Simulation summary

Compound & Symmetry & Functional & Result \\
\hline
CuRuHfSi2 & I-4m2 & r²SCAN & lattice constant a 3.745 Å; lattice constant c 10.35 Å; density 9.139 g/cm³; mean distance to the nearest neighbour 2.440 Å; shortest distance from Hf to its first shell of neighbours 2.886 Å; longest distance from Hf to its first shell of neighbours 3.193 Å \\
MgLaCu2 & Fm-3m & r²SCAN & lattice constant a 6.876 Å; density 5.932 g/cm³; mean distance to the nearest neighbour 2.977 Å; shortest distance from Mg to its first shell of neighbours 2.977 Å; longest distance from Mg to its first shell of neighbours 2.977 Å \\